Relaxed structures from a DFT study of V on Si's site at the Si core of the basal 90° Shockley partial in SiC (P63mc)

They can include metastable forms and reference structures, such as a clean host or a free molecule. Learned potentials proposed many of the starting structures, and made any amorphous part.

The defect in the dipole's cell (C448Si447V, charge -1, net moment 2 μB), relaxed in r2SCAN:
896
Lattice="19.5304 -20.1947 -1.4829 17.7455 20.1947 1.5496 0 0 12.3107" pbc="T T T"
C 7.01 -2.98 -0.084
Si 5.332 -2.254 -0.102
C 19.103 -17.97 -0.027
Si 20.9 -17.346 -0.03
C 20.984 -15.452 -0.008
C 15.691 -15.422 -0.006
Si 17.462 -14.801 -0.003
Si 22.776 -14.828 -0.003
C 17.501 -12.907 0.016
C 22.815 -12.922 0.022
Si 15.738 -12.274 0.018
Si 21.042 -12.287 0.021
Si 26.389 -12.314 0.045
C 10.43 -10.415 0.025
C 15.737 -10.394 0.034
C 21.052 -10.392 0.039
C 26.399 -10.398 0.05
Si 13.963 -9.778 0.034
Si 19.272 -9.759 0.04
Si 24.619 -9.748 0.047
C 8.648 -7.951 0.005
Si 10.42 -7.357 0.037
C 31.81 -5.314 0.033
Si 6.934 -4.853 -0.033
Si 28.175 -4.573 0.038
C 33.728 -2.807 0.003
C 28.162 -2.607 0.009
Si 31.953 -2.144 -0.004
C 13.941 -7.898 0.051
C 19.25 -7.863 0.058
C 24.614 -7.834 0.06
C 29.972 -7.826 0.051
Si 15.696 -7.258 0.059
Si 21.022 -7.23 0.062
Si 26.398 -7.177 0.061
C 10.412 -5.507 0.061
C 15.644 -5.374 0.082
C 20.967 -5.339 0.08
C 26.381 -5.261 0.071
Si 12.138 -4.819 0.083
Si 17.392 -4.726 0.085
Si 22.739 -4.692 0.084
C 12.083 -2.933 0.13
C 17.276 -2.834 0.106
C 22.621 -2.799 0.107
Si 15.482 -2.218 0.119
Si 20.795 -2.185 0.105
Si 26.204 -2.078 0.093
C 15.253 -0.333 0.146
C 20.569 -0.302 0.12
C 25.756 -0.279 0.129
Si 18.769 0.323 0.117
Si 24.028 0.364 0.145
Si 10.32 -2.408 0.155
Si 13.428 0.279 0.194
C 9.896 -0.574 0.451
C 8.308 -0.559 1.1
C 4.436 -2.876 1.448
Si 7.889 -2.392 1.441
C 2.931 -0.318 1.416
C 29.537 -0.175 1.393
Si 4.758 0.292 1.367
C 4.938 2.183 1.431
Si 6.778 2.767 1.438
Si 18.243 -17.333 1.514
C 23.658 -15.472 1.532
C 18.33 -15.44 1.533
Si 14.837 -14.771 1.538
Si 20.11 -14.812 1.535
Si 7.767 -7.352 1.537
C 7.779 -5.495 1.521
C 30.986 -2.75 1.543
Si 2.712 -2.214 1.453
Si 34.664 -2.183 1.535
Si 29.18 -2.041 1.528
C 34.877 -0.29 1.504
Si 36.679 0.333 1.509
Si 31.362 0.4 1.473
C 31.58 2.284 1.519
Si 33.354 2.883 1.526
Si 28.167 3.006 1.546
C 6.82 4.675 1.494
Si 29.952 5.454 1.55
Si 10.429 10.44 1.543
C 15.799 12.31 1.532
C 21.099 12.283 1.534
Si 17.583 12.932 1.529
Si 22.871 12.886 1.535
Si 12.24 12.978 1.531
C 17.643 14.825 1.508
C 22.908 14.763 1.511
Si 14.094 15.489 1.508
Si 19.433 15.452 1.502
C 19.553 17.349 1.472
Si 17.808 17.996 1.476
C 14.862 -12.888 1.555
C 20.152 -12.913 1.556
C 25.489 -12.946 1.576
Si 13.094 -12.27 1.556
Si 18.384 -12.282 1.558
Si 23.712 -12.295 1.567
C 13.089 -10.402 1.57
C 18.389 -10.393 1.575
C 23.725 -10.391 1.582
Si 11.313 -9.807 1.567
Si 16.614 -9.763 1.577
Si 21.942 -9.755 1.581
Si 27.291 -9.747 1.592
C 11.302 -7.944 1.577
C 16.588 -7.874 1.595
C 21.927 -7.852 1.598
C 27.295 -7.821 1.597
Si 13.054 -7.298 1.592
Si 18.352 -7.241 1.6
Si 23.707 -7.209 1.601
Si 29.078 -7.169 1.589
C 13.018 -5.423 1.618
C 18.294 -5.354 1.62
C 23.664 -5.314 1.618
C 29.09 -5.239 1.579
Si 9.541 -4.918 1.601
Si 14.752 -4.751 1.626
Si 20.055 -4.712 1.623
Si 30.917 -4.653 1.569
Si 25.446 -4.645 1.621
C 19.934 -2.82 1.642
Si 18.127 -2.2 1.646
Si 23.492 -2.151 1.65
C 10.51 2.085 1.647
C 15.938 2.202 1.644
C 21.25 2.229 1.633
C 26.445 2.439 1.605
Si 12.304 2.769 1.644
Si 17.703 2.837 1.632
Si 22.995 2.871 1.628
C 12.237 4.672 1.601
C 17.615 4.726 1.605
C 22.924 4.76 1.601
C 28.193 4.873 1.551
Si 8.627 5.287 1.56
Si 14.021 5.332 1.599
Si 19.382 5.363 1.6
Si 24.671 5.425 1.591
C 8.636 7.219 1.554
C 13.992 7.24 1.576
C 19.339 7.258 1.579
C 24.644 7.3 1.576
C 29.959 7.326 1.564
Si 12.204 7.865 1.568
Si 17.56 7.879 1.575
Si 22.872 7.891 1.576
Si 28.182 7.919 1.566
C 12.206 9.778 1.55
C 17.55 9.771 1.556
C 22.856 9.766 1.56
Si 15.776 10.408 1.55
Si 21.09 10.395 1.554
Si 26.398 10.378 1.565
C 9.556 -3.087 1.665
C 14.65 -2.859 1.656
C 25.354 -2.751 1.651
Si 12.867 -2.26 1.678
C 17.917 -0.316 1.659
C 23.212 -0.278 1.689
Si 16.107 0.309 1.675
Si 21.421 0.336 1.663
C 12.576 -0.377 1.76
V 26.646 0.446 1.779
Si 10.705 0.185 1.89
Si 7.491 0.206 2.748
C 5.619 -0.36 2.877
Si 20.901 -17.346 3.047
Si 6.934 -4.853 3.045
C 7.01 -2.979 2.993
Si 5.332 -2.254 2.975
C 32.232 -0.258 3.004
Si 2.071 0.321 2.964
Si 34.029 0.35 3.037
Si 28.822 0.559 2.995
C 7.685 2.105 2.967
C 2.241 2.213 2.986
Si 4.055 2.826 2.978
Si 5.93 5.332 3.034
C 14.974 14.843 3.049
C 20.288 14.807 3.046
Si 22.069 15.422 3.041
Si 16.776 15.467 3.044
C 16.893 17.364 3.02
C 19.104 -17.969 3.051
C 20.985 -15.451 3.07
C 15.695 -15.42 3.073
Si 17.465 -14.8 3.076
Si 22.776 -14.827 3.075
C 17.502 -12.906 3.094
C 22.815 -12.922 3.1
Si 15.738 -12.273 3.096
Si 21.042 -12.287 3.099
Si 26.389 -12.314 3.122
C 10.429 -10.414 3.103
C 15.737 -10.394 3.113
C 21.052 -10.392 3.116
C 26.399 -10.398 3.128
Si 13.963 -9.778 3.113
Si 19.272 -9.759 3.118
Si 24.619 -9.748 3.124
C 8.648 -7.951 3.082
C 13.941 -7.898 3.129
C 19.25 -7.863 3.136
C 24.615 -7.833 3.137
C 29.973 -7.826 3.129
Si 10.42 -7.357 3.115
Si 15.696 -7.258 3.137
Si 21.022 -7.23 3.139
Si 26.399 -7.177 3.139
C 10.411 -5.507 3.139
C 31.811 -5.316 3.108
Si 28.183 -4.577 3.121
C 33.733 -2.81 3.079
C 28.177 -2.617 3.102
Si 31.961 -2.144 3.069
C 34.206 2.241 3.061
C 29.031 2.421 3.081
Si 9.544 2.692 3.138
Si 25.59 2.951 3.146
Si 30.773 2.956 3.071
C 9.528 4.626 3.117
C 14.935 4.71 3.144
C 20.277 4.737 3.142
C 25.55 4.83 3.134
C 30.823 4.83 3.086
Si 11.321 5.297 3.131
Si 16.711 5.353 3.139
Si 22.035 5.378 3.137
Si 27.305 5.462 3.094
C 11.311 7.22 3.109
C 16.671 7.252 3.117
C 21.996 7.267 3.117
C 27.297 7.328 3.103
Si 9.531 7.866 3.093
Si 14.885 7.873 3.112
Si 20.222 7.882 3.114
Si 25.522 7.909 3.111
C 9.537 9.788 3.082
C 14.882 9.772 3.092
C 20.207 9.767 3.096
C 25.511 9.773 3.105
Si 13.105 10.418 3.086
Si 18.439 10.403 3.091
Si 23.739 10.384 3.097
C 13.126 12.329 3.071
C 18.457 12.3 3.071
C 23.739 12.259 3.079
Si 14.918 12.946 3.067
Si 20.234 12.918 3.068
C 15.644 -5.374 3.16
C 20.968 -5.34 3.157
C 26.384 -5.261 3.152
Si 12.138 -4.819 3.16
Si 17.392 -4.726 3.163
Si 22.739 -4.691 3.162
C 12.083 -2.933 3.207
C 17.276 -2.835 3.184
C 22.621 -2.8 3.185
Si 10.319 -2.408 3.233
Si 15.482 -2.218 3.196
Si 20.796 -2.186 3.183
Si 26.238 -2.086 3.204
C 15.253 -0.333 3.223
C 20.573 -0.304 3.198
Si 18.771 0.322 3.195
Si 24.076 0.371 3.229
C 13.245 2.171 3.195
C 18.605 2.215 3.174
C 23.873 2.261 3.172
Si 15.02 2.818 3.178
Si 20.361 2.849 3.167
Si 13.427 0.279 3.271
C 25.841 -0.264 3.405
C 9.896 -0.574 3.529
C 8.308 -0.559 4.178
Si 4.758 0.292 4.445
C 4.436 -2.876 4.526
Si 7.889 -2.392 4.519
Si 2.712 -2.214 4.531
C 2.93 -0.318 4.494
C 29.686 -0.201 4.481
C 4.938 2.183 4.509
Si 6.777 2.767 4.516
C 19.553 17.349 4.549
C 18.006 19.892 4.529
Si 18.247 -17.332 4.594
C 23.658 -15.472 4.61
C 18.332 -15.44 4.611
Si 14.835 -14.774 4.614
Si 20.111 -14.812 4.613
C 14.86 -12.89 4.632
C 20.153 -12.913 4.634
Si 13.092 -12.271 4.634
Si 18.384 -12.282 4.636
Si 23.713 -12.295 4.644
C 13.089 -10.403 4.648
Si 11.313 -9.807 4.645
Si 7.766 -7.351 4.615
C 7.779 -5.494 4.598
Si 30.926 -4.66 4.647
C 31.007 -2.764 4.622
Si 34.667 -2.184 4.612
Si 29.219 -2.046 4.605
C 34.88 -0.29 4.581
Si 36.681 0.334 4.587
Si 31.437 0.387 4.552
C 31.599 2.28 4.6
Si 33.365 2.885 4.605
Si 28.172 3.028 4.62
C 6.82 4.676 4.571
C 28.182 4.879 4.631
Si 8.627 5.287 4.637
Si 29.951 5.455 4.627
C 8.636 7.219 4.631
C 29.957 7.325 4.642
Si 12.204 7.865 4.646
Si 28.18 7.92 4.643
C 12.206 9.778 4.628
C 17.55 9.771 4.633
C 22.856 9.766 4.638
Si 10.429 10.439 4.621
Si 15.776 10.408 4.628
Si 21.089 10.396 4.632
Si 26.398 10.379 4.642
C 15.799 12.31 4.609
C 21.099 12.283 4.611
Si 17.583 12.932 4.606
Si 22.871 12.886 4.612
Si 12.24 12.977 4.607
C 17.643 14.825 4.586
C 22.908 14.763 4.589
Si 14.096 15.488 4.585
Si 19.433 15.452 4.58
Si 17.809 17.996 4.553
C 25.489 -12.947 4.654
C 18.389 -10.393 4.653
C 23.725 -10.391 4.659
Si 16.614 -9.763 4.655
Si 21.942 -9.755 4.659
Si 27.291 -9.747 4.67
C 11.302 -7.944 4.654
C 16.588 -7.874 4.673
C 21.927 -7.853 4.675
C 27.296 -7.822 4.675
Si 13.054 -7.297 4.67
Si 18.352 -7.242 4.677
Si 23.706 -7.211 4.679
Si 29.08 -7.17 4.668
C 13.018 -5.423 4.695
C 18.294 -5.355 4.697
C 23.663 -5.316 4.695
C 29.095 -5.241 4.66
Si 9.541 -4.918 4.679
Si 14.752 -4.752 4.703
Si 20.054 -4.713 4.7
Si 25.445 -4.652 4.702
C 9.556 -3.087 4.743
C 14.65 -2.859 4.733
C 19.933 -2.821 4.719
C 25.349 -2.764 4.736
Si 18.126 -2.201 4.723
Si 23.493 -2.154 4.726
C 17.917 -0.316 4.735
Si 21.426 0.337 4.737
C 10.51 2.085 4.724
C 15.937 2.202 4.721
C 21.252 2.229 4.709
C 26.441 2.384 4.703
Si 12.304 2.769 4.722
Si 17.703 2.837 4.709
Si 22.996 2.872 4.704
C 12.237 4.672 4.679
C 17.615 4.726 4.682
C 22.923 4.76 4.679
Si 14.021 5.332 4.677
Si 19.382 5.364 4.677
Si 24.669 5.426 4.666
C 13.992 7.24 4.654
C 19.339 7.258 4.656
C 24.644 7.301 4.654
Si 17.56 7.879 4.652
Si 22.871 7.892 4.653
Si 12.867 -2.26 4.755
C 12.576 -0.377 4.837
C 23.223 -0.277 4.762
Si 16.106 0.309 4.752
Si 26.669 0.526 4.893
Si 10.705 0.185 4.968
Si 7.491 0.206 5.825
Si 28.847 0.547 5.948
C 5.619 -0.36 5.955
Si 2.071 0.321 6.042
C 7.685 2.105 6.045
C 19.106 -17.97 6.13
Si 20.901 -17.346 6.126
C 20.985 -15.451 6.148
C 15.692 -15.423 6.15
Si 6.934 -4.853 6.122
C 7.01 -2.979 6.071
Si 5.332 -2.254 6.053
Si 31.973 -2.147 6.149
C 32.262 -0.263 6.097
Si 34.045 0.349 6.124
C 2.241 2.213 6.064
C 34.213 2.241 6.142
C 29.019 2.403 6.143
Si 4.055 2.826 6.056
Si 30.771 2.946 6.142
Si 5.93 5.332 6.112
C 13.126 12.329 6.148
C 18.457 12.3 6.148
Si 14.919 12.946 6.145
Si 20.233 12.918 6.146
C 14.975 14.841 6.126
C 20.288 14.807 6.123
Si 22.069 15.422 6.119
Si 16.776 15.466 6.121
C 16.895 17.364 6.097
Si 17.463 -14.801 6.153
Si 22.777 -14.827 6.153
C 17.501 -12.907 6.171
C 22.815 -12.922 6.178
Si 15.737 -12.275 6.174
Si 21.042 -12.287 6.177
Si 26.389 -12.315 6.2
C 10.429 -10.414 6.181
C 15.737 -10.395 6.19
C 21.052 -10.392 6.194
C 26.399 -10.399 6.205
Si 13.963 -9.778 6.19
Si 19.272 -9.76 6.196
Si 24.619 -9.748 6.202
C 8.648 -7.951 6.16
C 13.941 -7.899 6.207
C 19.25 -7.863 6.213
C 24.616 -7.833 6.215
C 29.974 -7.827 6.208
Si 10.42 -7.357 6.193
Si 15.696 -7.258 6.215
Si 21.022 -7.23 6.217
Si 26.401 -7.179 6.218
C 10.412 -5.507 6.216
C 15.643 -5.374 6.237
C 20.967 -5.34 6.235
C 26.386 -5.263 6.23
C 31.814 -5.319 6.188
Si 12.138 -4.819 6.238
Si 17.392 -4.727 6.24
Si 22.738 -4.692 6.238
Si 28.181 -4.573 6.195
C 33.741 -2.813 6.158
C 28.174 -2.603 6.169
Si 9.544 2.692 6.215
Si 20.36 2.849 6.243
Si 25.578 2.962 6.233
C 9.528 4.626 6.194
C 14.935 4.71 6.222
C 20.276 4.737 6.219
C 25.548 4.83 6.208
C 30.817 4.822 6.161
Si 11.321 5.297 6.208
Si 16.711 5.353 6.216
Si 22.034 5.379 6.213
Si 27.301 5.468 6.174
C 11.311 7.22 6.186
C 16.671 7.252 6.194
C 21.996 7.267 6.194
C 27.295 7.33 6.182
Si 9.531 7.866 6.171
Si 14.885 7.873 6.19
Si 20.221 7.882 6.192
Si 25.52 7.911 6.189
C 9.537 9.787 6.16
C 14.882 9.772 6.17
C 20.207 9.767 6.174
C 25.511 9.774 6.182
Si 13.105 10.418 6.164
Si 18.438 10.403 6.168
Si 23.738 10.385 6.174
C 23.739 12.259 6.156
C 12.083 -2.933 6.285
C 17.275 -2.835 6.261
C 22.618 -2.8 6.26
Si 10.319 -2.408 6.31
Si 15.481 -2.218 6.274
Si 20.794 -2.186 6.259
Si 26.223 -2.068 6.269
C 15.252 -0.333 6.3
C 20.572 -0.304 6.272
Si 13.427 0.279 6.349
Si 18.77 0.322 6.27
Si 24.059 0.365 6.313
C 13.245 2.171 6.273
C 18.605 2.215 6.25
C 23.87 2.259 6.25
Si 15.02 2.818 6.255
C 25.853 -0.217 6.41
C 9.896 -0.574 6.606
C 8.308 -0.559 7.255
C 29.637 -0.193 7.52
Si 4.757 0.292 7.523
C 4.436 -2.876 7.604
Si 7.889 -2.392 7.596
Si 2.711 -2.214 7.609
C 2.929 -0.318 7.572
Si 31.417 0.386 7.616
C 4.938 2.183 7.587
Si 6.777 2.767 7.594
C 6.82 4.675 7.649
C 19.554 17.349 7.628
Si 17.809 17.996 7.631
C 18.006 19.892 7.608
Si 18.244 -17.333 7.671
C 23.658 -15.472 7.688
C 18.33 -15.441 7.688
Si 14.832 -14.777 7.692
Si 20.11 -14.813 7.691
C 14.858 -12.892 7.709
C 20.152 -12.914 7.712
C 25.489 -12.947 7.731
Si 13.091 -12.272 7.711
Si 18.383 -12.283 7.714
Si 23.713 -12.295 7.722
C 13.089 -10.404 7.725
C 18.389 -10.394 7.731
C 23.725 -10.391 7.737
Si 11.313 -9.807 7.723
Si 16.613 -9.764 7.732
Si 21.942 -9.755 7.737
Si 27.292 -9.748 7.747
C 11.302 -7.944 7.732
Si 7.766 -7.351 7.693
Si 13.054 -7.297 7.747
Si 29.079 -7.169 7.745
C 7.779 -5.495 7.676
C 29.094 -5.238 7.735
Si 30.924 -4.658 7.724
C 31.002 -2.76 7.697
Si 34.669 -2.184 7.692
Si 29.209 -2.046 7.674
C 34.885 -0.291 7.668
Si 36.684 0.333 7.669
C 31.592 2.277 7.674
Si 33.362 2.882 7.681
Si 28.168 3.02 7.692
C 28.18 4.872 7.705
Si 8.627 5.287 7.715
Si 24.666 5.428 7.743
Si 29.948 5.451 7.703
C 8.636 7.218 7.709
C 13.992 7.239 7.731
C 19.339 7.258 7.733
C 24.642 7.302 7.73
C 29.955 7.323 7.719
Si 12.205 7.865 7.723
Si 17.559 7.879 7.73
Si 22.87 7.892 7.73
Si 28.179 7.921 7.722
C 12.207 9.777 7.705
C 17.55 9.771 7.711
C 22.856 9.767 7.716
Si 10.43 10.439 7.699
Si 15.776 10.408 7.706
Si 21.089 10.396 7.709
Si 26.397 10.38 7.72
C 15.799 12.31 7.687
C 21.099 12.284 7.689
Si 17.583 12.932 7.684
Si 22.871 12.886 7.69
Si 12.242 12.975 7.686
C 17.643 14.825 7.664
C 22.907 14.764 7.667
Si 14.099 15.486 7.664
Si 19.433 15.452 7.658
C 16.588 -7.874 7.75
C 21.927 -7.852 7.753
C 27.297 -7.824 7.753
Si 18.352 -7.242 7.755
Si 23.707 -7.21 7.756
C 13.018 -5.423 7.773
C 18.293 -5.355 7.775
C 23.664 -5.313 7.772
Si 9.541 -4.918 7.756
Si 14.752 -4.751 7.781
Si 20.053 -4.713 7.777
Si 25.445 -4.646 7.774
C 9.556 -3.087 7.821
C 14.65 -2.859 7.811
C 19.931 -2.821 7.795
C 25.348 -2.751 7.802
Si 12.867 -2.26 7.833
Si 18.125 -2.201 7.8
Si 23.485 -2.156 7.802
C 17.915 -0.316 7.811
C 23.211 -0.28 7.838
Si 16.105 0.309 7.829
Si 21.417 0.337 7.813
C 10.51 2.085 7.802
C 15.937 2.202 7.798
C 21.248 2.229 7.786
C 26.432 2.391 7.78
Si 12.304 2.769 7.799
Si 17.702 2.837 7.786
Si 22.99 2.874 7.782
C 12.237 4.672 7.757
C 17.614 4.726 7.759
C 22.921 4.761 7.755
Si 14.022 5.332 7.755
Si 19.381 5.364 7.754
C 12.576 -0.377 7.915
Si 10.705 0.185 8.045
Si 26.624 0.541 7.989
Si 7.491 0.206 8.903
C 5.619 -0.36 9.033
Si 28.818 0.548 9.01
C 7.01 -2.979 9.148
Si 5.332 -2.254 9.131
Si 2.071 0.321 9.121
C 7.685 2.105 9.123
C 2.241 2.212 9.143
Si 4.055 2.826 9.134
C 19.102 -17.97 9.208
Si 20.899 -17.346 9.204
C 20.984 -15.452 9.226
C 15.69 -15.424 9.227
Si 17.462 -14.802 9.23
Si 22.776 -14.828 9.231
C 17.5 -12.907 9.249
C 8.648 -7.951 9.238
Si 6.934 -4.853 9.2
C 33.735 -2.811 9.236
C 28.166 -2.602 9.243
Si 31.963 -2.147 9.227
C 32.233 -0.261 9.172
Si 34.03 0.35 9.2
C 34.207 2.24 9.218
C 29.007 2.397 9.214
Si 30.764 2.942 9.217
C 30.813 4.818 9.238
Si 5.93 5.332 9.189
Si 9.531 7.865 9.249
C 9.537 9.787 9.238
C 14.882 9.772 9.248
Si 13.105 10.417 9.242
Si 18.438 10.403 9.246
C 13.127 12.328 9.227
C 18.457 12.3 9.226
C 23.739 12.259 9.234
Si 14.919 12.945 9.223
Si 20.233 12.918 9.224
C 14.976 14.841 9.206
C 20.288 14.808 9.201
Si 22.069 15.422 9.197
Si 16.777 15.466 9.2
C 16.896 17.363 9.177
C 22.815 -12.923 9.255
Si 15.736 -12.276 9.251
Si 21.042 -12.287 9.254
Si 26.389 -12.315 9.278
C 10.429 -10.415 9.258
C 15.737 -10.395 9.267
C 21.052 -10.392 9.272
C 26.399 -10.399 9.283
Si 13.963 -9.778 9.267
Si 19.272 -9.76 9.273
Si 24.619 -9.748 9.28
C 13.941 -7.899 9.284
C 19.249 -7.864 9.291
C 24.615 -7.834 9.293
C 29.973 -7.826 9.285
Si 10.42 -7.357 9.27
Si 15.696 -7.258 9.292
Si 21.022 -7.23 9.295
Si 26.4 -7.179 9.293
C 10.411 -5.507 9.294
C 15.644 -5.374 9.315
C 20.966 -5.34 9.312
C 26.384 -5.265 9.302
C 31.812 -5.317 9.266
Si 12.138 -4.819 9.316
Si 17.392 -4.726 9.318
Si 22.737 -4.693 9.316
Si 28.177 -4.573 9.271
C 17.276 -2.834 9.339
C 22.615 -2.802 9.337
Si 20.791 -2.186 9.336
Si 26.214 -2.073 9.342
C 20.563 -0.304 9.347
Si 18.766 0.322 9.347
C 18.603 2.216 9.327
C 23.862 2.26 9.326
Si 9.545 2.692 9.293
Si 15.02 2.818 9.333
Si 20.358 2.85 9.321
Si 25.568 2.969 9.315
C 9.528 4.626 9.272
C 14.936 4.71 9.299
C 20.275 4.738 9.297
C 25.544 4.835 9.283
Si 11.321 5.297 9.286
Si 16.711 5.353 9.294
Si 22.032 5.38 9.291
Si 27.3 5.465 9.252
C 11.311 7.22 9.264
C 16.671 7.252 9.272
C 21.995 7.268 9.272
C 27.295 7.328 9.259
Si 14.885 7.873 9.267
Si 20.221 7.882 9.269
Si 25.52 7.911 9.266
C 20.207 9.768 9.251
C 25.511 9.774 9.26
Si 23.738 10.385 9.252
C 12.083 -2.933 9.363
Si 10.32 -2.408 9.388
Si 15.482 -2.218 9.352
C 15.253 -0.333 9.378
Si 13.427 0.279 9.427
Si 24.034 0.366 9.391
C 13.245 2.171 9.351
C 25.819 -0.223 9.462
C 9.896 -0.574 9.684
C 8.308 -0.559 10.333
C 2.931 -0.319 10.65
C 29.599 -0.192 10.601
Si 4.758 0.292 10.6
Si 18.24 -17.334 10.749
C 4.436 -2.876 10.682
Si 7.889 -2.392 10.674
Si 2.712 -2.214 10.687
C 34.871 -0.29 10.745
Si 36.677 0.333 10.747
Si 31.391 0.387 10.697
C 4.938 2.183 10.664
C 31.585 2.276 10.749
Si 6.778 2.767 10.671
C 6.82 4.675 10.727
C 17.643 14.825 10.742
C 22.908 14.763 10.744
Si 14.097 15.487 10.741
Si 19.433 15.452 10.736
C 19.553 17.349 10.706
Si 17.809 17.996 10.71
C 18.006 19.892 10.689
C 23.657 -15.472 10.765
C 18.329 -15.441 10.766
Si 14.832 -14.776 10.769
Si 20.109 -14.813 10.768
C 14.859 -12.892 10.787
C 20.152 -12.914 10.789
C 25.488 -12.947 10.809
Si 13.092 -12.271 10.789
Si 18.383 -12.283 10.791
Si 23.712 -12.295 10.8
C 13.089 -10.403 10.802
C 18.389 -10.394 10.808
C 23.725 -10.391 10.815
Si 11.313 -9.807 10.8
Si 16.614 -9.764 10.81
Si 21.941 -9.755 10.815
Si 27.291 -9.747 10.825
C 11.302 -7.944 10.81
C 16.588 -7.874 10.828
C 21.926 -7.854 10.831
C 27.296 -7.822 10.83
Si 7.767 -7.352 10.77
Si 13.054 -7.298 10.825
Si 18.352 -7.242 10.833
Si 23.705 -7.212 10.834
Si 29.078 -7.169 10.822
C 7.779 -5.495 10.754
C 23.66 -5.318 10.85
C 29.091 -5.238 10.812
Si 9.541 -4.918 10.834
Si 25.442 -4.654 10.846
Si 30.92 -4.656 10.801
C 30.994 -2.758 10.775
Si 34.663 -2.183 10.77
Si 29.197 -2.048 10.754
Si 33.356 2.881 10.758
Si 28.16 3.016 10.77
C 12.237 4.672 10.834
C 17.615 4.726 10.838
C 22.92 4.762 10.832
C 28.178 4.869 10.781
Si 8.627 5.287 10.793
Si 14.022 5.332 10.833
Si 19.382 5.364 10.833
Si 24.665 5.432 10.822
Si 29.946 5.449 10.781
C 8.636 7.218 10.787
C 13.992 7.239 10.809
C 19.339 7.258 10.812
C 24.642 7.305 10.806
C 29.955 7.322 10.797
Si 12.205 7.865 10.801
Si 17.56 7.879 10.808
Si 22.87 7.893 10.808
Si 28.179 7.919 10.8
C 12.207 9.778 10.783
C 17.55 9.771 10.789
C 22.856 9.767 10.793
Si 10.429 10.439 10.776
Si 15.776 10.408 10.784
Si 21.089 10.396 10.787
Si 26.397 10.379 10.798
C 15.799 12.31 10.765
C 21.099 12.284 10.767
Si 17.583 12.932 10.762
Si 22.871 12.886 10.768
Si 12.241 12.976 10.764
C 13.018 -5.423 10.851
C 18.294 -5.354 10.853
Si 14.752 -4.751 10.859
Si 20.054 -4.712 10.856
C 9.556 -3.087 10.898
C 14.651 -2.858 10.889
C 19.933 -2.82 10.875
C 25.34 -2.771 10.866
Si 12.867 -2.26 10.911
Si 18.126 -2.2 10.879
Si 23.483 -2.155 10.878
C 17.916 -0.315 10.891
C 23.186 -0.28 10.909
Si 16.106 0.309 10.908
Si 21.406 0.337 10.888
C 10.51 2.085 10.88
C 15.937 2.202 10.877
C 21.244 2.23 10.863
C 26.42 2.393 10.85
Si 12.304 2.769 10.877
Si 17.702 2.837 10.864
Si 22.988 2.875 10.862
C 12.576 -0.377 10.993
Si 26.584 0.536 11.047
Si 10.705 0.185 11.123
Si 7.491 0.206 11.981
C 5.619 -0.36 12.11
Si 28.776 0.556 12.105
Si 2.071 0.321 12.197
C 7.685 2.105 12.201
C 2.241 2.212 12.219
Si 4.055 2.825 12.212
C 32.208 -0.256 12.256
Si 34.017 0.351 12.281
C 34.202 2.241 12.296
C 29.008 2.4 12.287
Si 30.76 2.945 12.293
C 9.528 4.626 12.35
C 30.814 4.82 12.315
Si 5.93 5.332 12.267
Si 27.304 5.461 12.334
C 11.311 7.22 12.342
C 16.671 7.252 12.35
C 27.297 7.327 12.337
Si 9.531 7.866 12.326
Si 14.885 7.873 12.345
Si 20.222 7.882 12.348
Si 25.521 7.909 12.344
C 9.537 9.787 12.315
C 14.882 9.773 12.326
C 20.207 9.767 12.329
C 25.511 9.773 12.338
Si 13.105 10.418 12.32
Si 18.438 10.403 12.324
Si 23.738 10.384 12.33
C 13.126 12.329 12.305
C 18.457 12.3 12.304
C 23.739 12.259 12.312
Si 14.918 12.946 12.301
Si 20.234 12.918 12.302
C 14.974 14.842 12.284
C 20.288 14.807 12.279
Si 22.069 15.421 12.275
Si 16.776 15.467 12.277
C 16.892 17.364 12.254
C 13.245 2.171 12.428
C 18.604 2.216 12.407
C 23.862 2.261 12.401
Si 9.545 2.692 12.371
Si 15.02 2.818 12.411
Si 20.359 2.849 12.401
Si 25.574 2.97 12.396
C 14.936 4.71 12.377
C 20.276 4.738 12.376
C 25.544 4.84 12.356
Si 11.321 5.297 12.364
Si 16.711 5.353 12.372
Si 22.035 5.379 12.37
C 21.996 7.267 12.35
C 18.006 19.892 13.764
